First-principles data

[r²SCAN ΔSCF on r²SCAN+rVV10 geometries] pristine Cu2O (111) facet, Cl atom (bonded to Cu of the surface) of the adsorbed product of the step HfCl4 → HfCl3* + Cl*, coverage 0.81 per nm² (remark: not checked against measurements; another termination may be more stable; the surface is metastable, as it has a lower form; the product may have lower forms): initial-state part of the Cl 2p3/2 shift (relative to Cl bonded to Hf in gaseous HfCl4) = -1.70 eV